Calculated properties

r2SCAN+U predicts that Sr3Cr2O6 [I4/mmm] has an average net Bader charge per Sr atom of 1.58 e, an average net Bader charge per Cr atom of 1.75 e and an average net Bader charge per O atom of -1.38 e.
r²SCAN predicts that AgCu2IrCl8 [P-1] has a magnetic moment of 0.00 μB per atom.
r2SCAN+SOC gives Ra2LaNbO6 [C2/m] a spin splitting ΔE_VB of 0.00 meV, a k-linear spin-splitting coefficient of the valence band of 0.00 eV Å, a SOC-induced conduction-band spin splitting of 0.00 meV and a conduction band spin splitting parameter α_c of 0.00 eV Å.
r2SCAN+rVV10 gives C22H16N2O2 [P-1] a C11 of 18.5 GPa, a C12 of 13.3 GPa, a C13 of 13.3 GPa, a C22 of 50.6 GPa, a C23 of 4.1 GPa and a C33 of 45.0 GPa.
r²SCAN gives Ti5Ta2Mo5 [C2/m] a width of the energy range where the principal components of Re ε differ in sign of 0.00 eV and an interband ε_2 averaged over 800–2500 nm of 55.
r2SCAN+rVV10 gives Ca5GeSb2 [Pnma] a splitting of the top two valence bands of 0.12 eV.
r²SCAN gives Fe5Ni [P4/mmm] an absorptive part of the interband relative permittivity at 0.5 eV of 36, an absorptive part of the interband relative permittivity at 0.75 eV of 21, an absorptive part of the interband relative permittivity at 1 eV of 20, an absorptive part of the interband relative permittivity at 1.25 eV of 19, an absorptive part of the interband relative permittivity at 1.5 eV of 18 and an absorptive part of the interband relative permittivity at 2 eV of 21.
r²SCAN gives Ta3Rh5 [Cmmm] a bulk modulus K of 260 GPa.